{"formula": "Heusler TbAu₂In", "xc": "r2SCAN meta-GGA", "enthalpy of formation [eV/atom]": -0.80}
{"formula": "Ga(PHS3)(SH)", "sg": "P1", "xc": "r2SCAN+rVV10", "enthalpy of formation [eV/atom]": -0.32}
{"formula": "SrPt₂ZnIn", "sg": "I4̄m2", "xc": "r2SCAN meta-GGA", "enthalpy of formation [eV/atom]": -0.76}
{"formula": "La4CoBi", "sg": "C2/m", "xc": "r2SCAN meta-GGA", "enthalpy of formation [eV/atom]": -0.41}
{"formula": "BaPd₂Si₂", "sg": "C2/c", "xc": "r2SCAN meta-GGA", "enthalpy of formation [eV/atom]": -0.77}
{"formula": "CaPu2Br6", "sg": "C2/m", "xc": "r2SCAN+rVV10", "enthalpy of formation [eV/atom]": -1.97}
{"formula": "ZrVP", "sg": "P4/nmm", "xc": "r2SCAN meta-GGA", "enthalpy of formation [eV/atom]": -1.21}
{"formula": "YbHgF4", "sg": "P4/mmm", "xc": "r2SCAN meta-GGA", "enthalpy of formation [eV/atom]": -3.02}